Calculated properties

## amorphous Si3N4 with 4.3 NH2 and 4.3 NH per nm², surface Si atom (bonded to 5 N; 3.0 Å below the adsorbate-free surface's top heavy atom) beside reacted benzaldehyde (inserted into a surface Si-N bond), coverage 0.86 per nm²
PBEsol ΔSCF on r²SCAN+rVV10 geometries results
remark: its lab check passed, but had no case like this; one small patch, and a learned potential made the glass; the surface is metastable, as it has a lower form; other products may be lower
BE(Si 2p3/2) relative to E_vac of the surface prior to adsorption (single-line experimental calibration): 105.47 eV
Si 2p3/2 chemical shift referenced to the substrate's own Si 2p3/2 line: 0.36 eV

## clean (100) surface of silicon with p(2×2) ordering of buckled dimers, surface Si atom (bonded to 3 Si, and to B of the adsorbate; 0.3 Å below the adsorbate-free surface's top heavy atom) beside reacted BF3 (split into BF2 (on Si) and F (on Si)), coverage 0.85 per nm²
HSE06 ΔSCF on r²SCAN+rVV10 geometries results
remark: its lab check passed, but had no case like this; other products may be lower
BE(Si 2p3/2) relative to E_vac of the surface prior to adsorption (single-line experimental calibration): 104.21 eV
Si 2p3/2 chemical shift referenced to the substrate's own Si 2p3/2 line: -0.08 eV

## amorphous SiO2 with 4.1 Si-CH3 per nm², surface Si atom (bonded to 2 O and C, and to O of the adsorbate; 1.8 Å below the adsorbate-free surface's top heavy atom) beside reacted benzaldehyde (turned into C8H9O (with CH3 from the slab, on Si)), coverage 0.69 per nm²
HSE06 ΔSCF on r²SCAN+rVV10 geometries results
remark: its lab check passed, but had no case like this; one small patch, and a learned potential made the glass; other products may be lower
BE(Si 2p3/2) relative to E_vac of the surface prior to adsorption (single-line experimental calibration): 107.03 eV
Si 2p3/2 chemical shift referenced to the substrate's own Si 2p3/2 line: -1.08 eV

## clean Si-Co-Si trilayer-terminated CoSi2(111), surface Si atom (bonded to 3 Co and 3 Si, and to Co of the adsorbate; 0.1 Å above the adsorbate-free surface's top heavy atom) beside intact adsorbed CoCp(CO)2, coverage 0.91 per nm²
r²SCAN ΔSCF on r²SCAN+rVV10 geometries results
remark: its lab check passed, but had no case like this; partly dissociated, with a bond stretched by over 18%
binding energy Eb of the silicon 2p3/2 level with respect to the Fermi energy after calibration to one experimental line: 99.06 eV
Si 2p3/2 chemical shift referenced to the substrate's own Si 2p3/2 line: -0.33 eV
Si 2p3/2 initial-state shift vs. the substrate line: -0.21 eV
Si 2p3/2 XPS shift due to final-state effects, measured from the substrate's own peak: -0.12 eV

## pristine Mo(110), Si atom (in SiH; bonded to H, and to 4 Mo of the surface) of reacted SiHCl3 (split into SiH (on Mo) and 3 × Cl (on Mo)), coverage 0.89 per nm²
r²SCAN ΔSCF on r²SCAN+rVV10 geometries results
remark: its lab check passed, but had no case like this; other products may be lower
binding energy Eb of the silicon 2p3/2 level with respect to the Fermi energy after calibration to one experimental line: 98.67 eV

## bare, unpassivated NiSi(010) (space group No. 62, Pnma setting, b shortest), surface Si atom (bonded to 4 Ni and Si, and to N of the adsorbate; level with the adsorbate-free surface's top heavy atom) beside intact adsorbed N2O, coverage 0.89 per nm²
PBEsol ΔSCF on r²SCAN+rVV10 geometries results
remark: its lab check passed, but had no case like this; the thin slab distorts; the surface is metastable, as it has a lower form; at best metastable, as a reacted form is lower; a bond of the surface opens
binding energy Eb of the silicon 2p3/2 level with respect to the Fermi energy after calibration to one experimental line: 99.74 eV
Si 2p3/2 chemical shift referenced to the substrate's own Si 2p3/2 line: -0.02 eV

## Si0.5Ge0.5(100)-(2×1):H with one H per dimer atom, surface Si atom (bonded to H, Si and Ge, and to C of the adsorbate; level with the adsorbate-free surface's top heavy atom) beside reacted hexafluorobutadiene (inserted into a surface Ge-Si bond), coverage 0.82 per nm²
PBEsol ΔSCF on r²SCAN+rVV10 geometries results
remark: its lab check passed, but had no case like this; one random arrangement of the alloy; other products may be lower
BE(Si 2p3/2) relative to E_vac of the surface prior to adsorption (single-line experimental calibration): 104.54 eV
Si 2p3/2 chemical shift referenced to the substrate's own Si 2p3/2 line: 0.46 eV

## pristine (001) facet of C54-type TiSi2, Si atom (bonded to H and 3 C) of intact adsorbed SiHMe3, coverage 0.64 per nm²
PBEsol ΔSCF on r²SCAN+rVV10 geometries results
remark: its lab check passed, but had no case like this; the thin slab distorts; the surface is metastable, as it has a lower form; at best metastable, as a reacted form is lower
binding energy Eb of the silicon 2p3/2 level with respect to the Fermi energy after calibration to one experimental line: 101.20 eV
Si 2p3/2 chemical shift referenced to the substrate's own Si 2p3/2 line: 2.04 eV

## pristine Cu(111), Si atom (bonded to 3 H and N) of intact adsorbed trisilylamine, coverage 1.14 per nm²
RPBE ΔSCF on r²SCAN+rVV10 geometries results
remark: its lab check passed, but had no case like this
binding energy Eb of the silicon 2p3/2 level with respect to the Fermi energy after calibration to one experimental line: 101.09 eV

## clean amorphous InGaZnO4, Si atom (in Cl5Si2; bonded to 3 Cl and Si) of reacted Si2Cl6 (split into Cl5Si2 (on O and Zn) and Cl (on Ga)), coverage 0.86 per nm²
r²SCAN ΔSCF on r²SCAN+rVV10 geometries results
remark: its lab check passed, but had no case like this; one small patch, and a learned potential made the glass; other products may be lower
BE(Si 2p3/2) relative to E_vac of the surface prior to adsorption (single-line experimental calibration): 108.89 eV